First-principles data

With r2SCAN+rVV10, we obtain for a surface W atom (bonded to 10 W, and to 2 C of the adsorbate; level with the adsorbate-free surface's top heavy atom; one of 2 alike) beside intact adsorbed 3-hexyne on bare W(110) (coverage 0.88 per nm²) a shortest W–W bond length of 2.72 Å, a length of the longest tungsten–tungsten bond of 3.23 Å, a length of the shortest tungsten–carbon bond to the adsorbate of 2.31 Å and a W-C bond length to adsorbate (max) of 2.32 Å.